## K$_{2}$TeS$_{2}$ (Cmc2$_{1}$)
r2SCAN meta-GGA results
remark: doubtful
electron effective mass: 0.50 m_0

## PdTl$_{2}$Br$_{6}$ (Fm$\bar{3}$m)
DFT (PBEsol) results
remark: doubtful: the gap is so narrow that the bands may be inverted
electron effective mass: 0.31 m_0